DFT results

CrSc2ZnO6 in P-1 by r2SCAN+U => density 4.53 g/cm³, energy above competing phases 61 meV/atom
In3ScS6 in P2_1/m by r2SCAN+rVV10 => density 4.21 g/cm³, energy above competing phases 19 meV/atom, cohesive energy 4.17 eV/atom
Mn2VLa in P4/nmm by r²SCAN => density 6.28 g/cm³, energy above competing phases 68 meV/atom, cohesive energy 3.82 eV/atom, states at Fermi level 0.58 per eV per atom
GaLu3C in Pm-3m by PBEsol => density 10.02 g/cm³, energy above competing phases -73 meV/atom, states at Fermi level 0.10 per eV per atom
Sn3UPm in C2/m by r²SCAN => density 8.76 g/cm³, energy above competing phases 71 meV/atom, states at Fermi level 0.48 per eV per atom
HfBa3O5 in P4/mmm by r²SCAN => density 6.88 g/cm³, energy above competing phases 25 meV/atom, cohesive energy 6.21 eV/atom
PdCoSr in P4/nmm by r²SCAN => density 6.22 g/cm³, energy above competing phases 355 meV/atom, cohesive energy 3.59 eV/atom, states at Fermi level 0.50 per eV per atom
Ca3O2Br2 in C2/m by r²SCAN => density 3.33 g/cm³, energy above competing phases 62 meV/atom, cohesive energy 4.85 eV/atom
Nb2Cu3N3S in P3m1 by r2SCAN+rVV10 => density 6.30 g/cm³, energy above competing phases 276 meV/atom, cohesive energy 5.30 eV/atom, states at Fermi level 0.29 per eV per atom
SnHgCs2O4 in I-4 by r2SCAN+rVV10 => density 6.48 g/cm³, energy above competing phases 83 meV/atom, cohesive energy 3.55 eV/atom
NiTeO4 in I4_1md by r2SCAN+U => density 6.33 g/cm³, energy above competing phases 35 meV/atom
Au3PdV in Cm by r²SCAN => density 15.21 g/cm³, energy above competing phases -16 meV/atom, cohesive energy 3.98 eV/atom, states at Fermi level 0.39 per eV per atom
RuSr3Sb3 in P3m1 by r²SCAN => density 5.02 g/cm³, energy above competing phases 87 meV/atom, cohesive energy 3.68 eV/atom, states at Fermi level 0.19 per eV per atom
Sr2SbF in C2/m by r²SCAN => density 4.55 g/cm³, energy above competing phases 177 meV/atom, cohesive energy 3.97 eV/atom
Pd15Si8 in P63/m, no spin by r²SCAN => density 9.33 g/cm³, cohesive energy 4.97 eV/atom, states at Fermi level 0.13 per eV per atom
SnZrS4 in Imma by r2SCAN+rVV10 => density 4.00 g/cm³, energy above competing phases 71 meV/atom, cohesive energy 4.71 eV/atom
MnIrB in Pnma by r²SCAN => density 12.31 g/cm³, energy above competing phases -28 meV/atom, cohesive energy 5.96 eV/atom, states at Fermi level 0.29 per eV per atom
AlTiSc2 in Cmcm by r²SCAN => density 3.41 g/cm³, energy above competing phases 39 meV/atom, cohesive energy 4.34 eV/atom, states at Fermi level 0.79 per eV per atom
ScPt2CuO6 in Pm by r²SCAN => density 8.79 g/cm³, cohesive energy 5.07 eV/atom, states at Fermi level 0.152 per eV per atom
Y2Sr2O5 in P2_1/m by r²SCAN => density 5.17 g/cm³, cohesive energy 6.33 eV/atom
Al7MnTi8 in I4/mmm by PBEsol => density 4.23 g/cm³, states at Fermi level 0.95 per eV per atom
VSnO3F in C2/m by r2SCAN+rVV10 => density 6.13 g/cm³, energy above competing phases 189 meV/atom, cohesive energy 5.27 eV/atom
Cu2SrBa3Se4 in P2_1 by r²SCAN => density 5.13 g/cm³, energy above competing phases 93 meV/atom, cohesive energy 4.40 eV/atom, states at Fermi level 0.06 per eV per atom
PdNi2 in P-3m1 by r2SCAN+rVV10 => density 10.23 g/cm³, cohesive energy 4.68 eV/atom, states at Fermi level 1.231 per eV per atom
Bi5Rh4Ni in P-6m2 by r2SCAN+rVV10 => density 12.34 g/cm³, energy above competing phases 30 meV/atom, cohesive energy 4.25 eV/atom, states at Fermi level 0.55 per eV per atom
NbTa2O8 in P2 by r²SCAN => density 6.61 g/cm³, cohesive energy 6.95 eV/atom
Sc2MgS4 in Cmcm by r²SCAN => density 2.93 g/cm³, energy above competing phases 86 meV/atom, cohesive energy 5.06 eV/atom
HfNb4N3 in I4/mmm by PBEsol => density 9.72 g/cm³, energy above competing phases 132 meV/atom, states at Fermi level 0.43 per eV per atom
Ga2CrO5 in P2/m by r2SCAN+U => density 5.46 g/cm³, energy above competing phases 37 meV/atom, states at Fermi level 0.05 per eV per atom
TiP3N6 in P2_1/c by r2SCAN+rVV10 => density 3.55 g/cm³, energy above competing phases 20 meV/atom, cohesive energy 5.22 eV/atom
Ge3MoO6 in P-1 by r2SCAN+U => density 4.48 g/cm³, energy above competing phases 70 meV/atom
VZrTbO6 in P-1 by r²SCAN => density 6.16 g/cm³, energy above competing phases 32 meV/atom